Computed values

Crystal  Symmetry  System  Method  Remark  Highest zone-center phonon [cm⁻¹]
ZnBiCl  Cmcm, No. 63  -  r2SCAN+D3(BJ)  without LO-TO splitting  224
Nb$_4$Mo$_3$Ru  Pmmm, No. 47  -  MACE-MPA-0 (machine-learned potential)  without LO-TO splitting  239
GeS2  I-42d  -1.5% biaxial strain in the (001) plane  HSE06  without LO-TO splitting  411
V$_3$Mo$_2$  R-3m, No. 166  -  PET-OMat-S (machine-learned potential)  without LO-TO splitting  261
In$_7$P$_6$Sb  R3m, No. 160  applied [1-100]–[11-20] shear of +3%  PBEsol  without LO-TO splitting  325
FeTaF6  Fm-3m  -  r2SCAN  doubtful: the run may have ended in a false, metastable or unconverged electronic or spin state; without LO-TO splitting  541
Cs$_2$Al$_2$P$_2$S  C2/m, No. 12  (001) biaxial strain, ε = -2%  PET-OMat-S (machine-learned potential)  without LO-TO splitting  443
BaCaMg  I4mm, No. 107  (110) biaxial strain, ε = +2%  PET-OMat-S (machine-learned potential)  without LO-TO splitting  170